{"compound": "C₆Al₂Cl₁₀N₂S₄", "space_group": "#2", "system": "pressure: 2 GPa", "method": "r2SCAN+D3(BJ)", "remark": "without LO-TO splitting", "highest optical phonon frequency at Γ [1/cm]": 1552}
{"compound": "V₂WMo₂", "space_group": "#166", "method": "PET-OMat-S (machine-learned potential)", "remark": "without LO-TO splitting", "highest optical phonon frequency at Γ [1/cm]": 270}
{"compound": "HfTi₂PdNi₃P₄", "space_group": "#6", "method": "MACE-MPA-0 (machine-learned potential)", "remark": "without LO-TO splitting", "highest optical phonon frequency at Γ [1/cm]": 345}
{"compound": "LuSc₂ZnN", "space_group": "#123", "method": "DFT-PBEsol", "remark": "without LO-TO splitting", "highest optical phonon frequency at Γ [1/cm]": 462}
{"compound": "PbSi5Ge6", "space_group": "C222", "method": "GFN1-xTB (tight binding)", "remark": "without LO-TO splitting", "highest optical phonon frequency at Γ [1/cm]": 325}
{"compound": "MgSc₂GeO₆", "space_group": "#187", "method": "optPBE-vdW", "remark": "without LO-TO splitting", "highest optical phonon frequency at Γ [1/cm]": 765}
{"compound": "BiHf₅N₄", "space_group": "#12", "method": "PET-OMat-S (machine-learned potential)", "remark": "without LO-TO splitting", "highest optical phonon frequency at Γ [1/cm]": 655}
{"compound": "Mn₃Cd₁₁", "space_group": "#12", "method": "SevenNet-l3i5 (machine-learned potential)", "remark": "without LO-TO splitting", "highest optical phonon frequency at Γ [1/cm]": 131}